{"compound": "stannous chloride", "space_group": "P21/c", "method": "r²SCAN+rVV10", "remark": "without LO-TO splitting", "highest phonon wavenumber at q = 0 (without LO–TO splitting) [1/cm]": 241}
{"compound": "CaMnO2", "space_group": "Pmmn", "method": "r²SCAN+U", "calculated smallest direct gap [eV]": 3.07}
{"compound": "α-molybdenum trichloride", "space_group": "C2/m", "observed": "formation enthalpy -403.3 kJ/mol (α, 298.15 K)", "method": "r2SCAN meta-GGA", "formation energy per atom [eV per atom]": -1.21}
{"compound": "zinc cyanamide", "space_group": "R-3m", "method": "r2SCAN meta-GGA", "shear modulus G [GPa]": 34, "Young's modulus (Y) [GPa]": 94}